At the HSE06 level, FeCo₃Ge (Cmcm, no. 63) (at 4 gigapascals) shows a D(E) averaged from about 0.2 eV below to about 0.2 eV above EF of 0.150 states/eV per atom, a spin polarization around the Fermi energy of 46.16 % and a maximum site-projected spin moment of 3.244 μ_B.
According to PBEsol, Fr₂AgCl₆ (Fm3̄m, no. 225) has a D(E) averaged from about 0.2 eV below to about 0.2 eV above EF of 0.529 states/eV per atom.
At the r2SCAN level, Mg₄GaSn₅ (P4/mmm, no. 123) (uniaxial strain ∥ [110]: +3%) shows a D(E) averaged from about 0.2 eV below to about 0.2 eV above EF of 0.413 states/eV per atom, an energy relative to the unstrained structure of 1.622 meV atom⁻¹ and a uniaxial stress (tension positive) of 0.539 GPa.
At the WC level, hcp Au (P6₃/mmc, no. 194) shows a D(E) averaged from about 0.2 eV below to about 0.2 eV above EF of 0.297 states/eV per atom and a mean carrier speed at the Fermi energy of 12.91 10⁵ m/s.
When unstrained FeS (NiAs type, P63/mmc) is measured, the ordered moment is 4 μB (for Fe). At the r2SCAN+rVV10 level, FeS (P6₃/mmc, no. 194) (constrained to the VS lattice) shows a D(E) averaged from about 0.2 eV below to about 0.2 eV above EF of 0.828 states/eV per atom, a mean carrier speed at the Fermi energy of 3.107 10⁵ m/s, a spin polarization around the Fermi energy of -19.11 % and a maximum site-projected spin moment of 3.129 μ_B.
According to TASK, Np2Rh2Sn (P4/mbm) (+2% uniaxial strain along [001]) has a D(E) averaged from about 0.2 eV below to about 0.2 eV above EF of 1.873 states/eV per atom, a spin polarization around the Fermi energy of 81.80 % and a maximum site-projected spin moment of 3.909 μ_B.
According to PBEsol+SOC, infinite-layer SrCuO₂ (P4/mmm, no. 123) (uniaxial strain ∥ [001]: +1.5%) has a D(E) averaged from about 0.2 eV below to about 0.2 eV above EF of 0.180 states/eV per atom and a mean carrier speed at the Fermi energy of 6.699 10⁵ m/s.
At the r2SCAN level, Sn3ZnS4 (Pm-3m) shows a D(E) averaged from about 0.2 eV below to about 0.2 eV above EF of 0.182 states/eV per atom.
According to HSE06, InAl₃P₄ (I4/mmm, no. 139) has a D(E) averaged from about 0.2 eV below to about 0.2 eV above EF of 0.320 states/eV per atom.
According to optB88-vdW, TaPtS₂Se₂ (P2/m, no. 10) (at 4 gigapascals) has a D(E) averaged from about 0.2 eV below to about 0.2 eV above EF of 0.547 states/eV per atom.
At the r2SCAN level, Ba₄Se₃ (R3̄m, no. 166) shows a D(E) averaged from about 0.2 eV below to about 0.2 eV above EF of 0.466 states/eV per atom, a shear modulus (VRH average) of 10.84 GPa, a VRH Young's modulus of 28.64 GPa, a Poisson's ratio (Voigt–Reuss–Hill average) of 0.321, a longitudinal sound speed in the polycrystalline material of 3.048 km s⁻¹ and a transverse sound velocity vt of the polycrystalline aggregate of 1.564 km s⁻¹.
At the r2SCAN+SOC level, Cr₃Pd (Pm3̄n, no. 223) (remark: doubtful) shows a D(E) averaged from about 0.2 eV below to about 0.2 eV above EF of 1.405 states/eV per atom.
At the PBEsol level, Ti₃Ta₂AlC₂ (P3m1, no. 156) (constrained to the Zr₃Ta₂AlC₂ lattice) shows a D(E) averaged from about 0.2 eV below to about 0.2 eV above EF of 0.787 states/eV per atom, a spin polarization around the Fermi energy of 13.32 %, an elastic stiffness c11 of 60.42 GPa, an elastic stiffness c12 of 190.5 GPa, an elastic stiffness c13 of 9.23 GPa and an elastic stiffness c33 of 107.5 GPa.
At the MS0 level, TaN (P63/mmc) (at 1.5 GPa) shows a D(E) averaged from about 0.2 eV below to about 0.2 eV above EF of 0.240 states/eV per atom and a mean carrier speed at the Fermi energy of 5.045 10⁵ m/s.
According to r2SCAN, NbVN₂ (Pmm2, no. 25) (+1.5% [010] uniaxial strain, lateral dimensions fixed) has a D(E) averaged from about 0.2 eV below to about 0.2 eV above EF of 0.110 states/eV per atom, an energy relative to the unstrained structure of 3.908 meV atom⁻¹ and a uniaxial stress (tension positive) of 8.836 GPa.
According to r2SCAN, Hg₂ZnSe₃ (P3̄m1, no. 164) has a D(E) averaged from about 0.2 eV below to about 0.2 eV above EF of 0.431 states/eV per atom.